noncentrosymmetric orthorhombic Pca2₁ polymorph of Hf0.5Zr0.5O2, (011) film, 0% biaxial strain, one Hf16Zr16O64 SQS / r2SCAN+rVV10 / mean Born effective charge of Hf 5.25 e / mean Born effective charge of Zr 5.33 e / mean Born effective charge of O -2.65 e
monoclinic P21/c HfO2, lattice-matched to the polar phase's (101) plane under +1% biaxial strain, in its own preferred orientation by energy / r2SCAN+rVV10 (remark: the monoclinic phase is strongly distorted) / mean Born effective charge of Hf 5.31 e / mean Born effective charge of O -2.66 e